Calculations on CrB-type vanadium monoboride(110) (Cmcm, #63) (top layer V, then B) with r2SCAN meta-GGA yield an isotropic part of the surface stress tensor (positive for tension) of 0.6 N/m. With HSE06 hybrid DFT, we obtain for Ag vacancy in Ag2HgGeS4 (I-42m) (remark: further charges may be stable) a (1+/1-) thermodynamic transition level above the valence band edge of 0.13 eV and a (1+/1-) thermodynamic transition level below the conduction band edge of 1.09 eV.